| Formula | Symmetry | Case | Functional | Remark | Result |
|---|---|---|---|---|---|
| wurtzite ZnO | P63mc | N on O's site next to S on O's site, charge +2, spin 1/2, about C1 symmetry | PBEsol on HSE06 geometries | - | integrated spin density summed over all N sites 0.33 electrons; integrated spin density summed over all O sites 0.19 electrons; integrated spin density summed over all S sites 0.30 electrons; integrated spin density summed over all Zn sites 0.17 electrons |
| β-Si3N4(0001) with NH2 and NH coverages of 6.0 and 6.0 nm⁻² | - | band of the wag of NH2 bonded to Si (one mode per cell) at the reacting site before the step N-Hf(NH2)(NMe2)2* + NH3 → N-Hf(NH2)2(NMe2)* + HNMe2 (earlier: Hf(NMe2)4 binds at N-H and loses NMe2 as HNMe2, then NH3 replaces the grafted group's NMe2 with NH2, releasing HNMe2), 1.5 nm² supercell | DFT (PBEsol) | not checked against measurements; less sure, as it couples to atoms that were held; rough, from few k-points | infrared intensity per cell, sum of the two in-plane polarizations 100 km/mol |